DFT results

(001) facet of monoclinic-phase HfO<sub>2</sub>, fluorinated to 7.6 bridging F per nm², surface Hf atom (bonded to 4 O and 2 F, and to S of the adsorbate; 1.0 Å below the adsorbate-free surface's top heavy atom) beside intact adsorbed H2S, coverage 0.95 × 10¹⁴ cm⁻² by r2SCAN+rVV10 (remark: one of several forms of this termination; the surface is metastable, as it has a lower form) -> shortest Hf–O bond length 1.94 Å, maximum Hf–O bond length 2.24 Å, shortest Hf–F bond length 2.10 Å, maximum Hf–F bond length 2.17 Å, Hf(surface)-S(adsorbate) bond distance 2.79 Å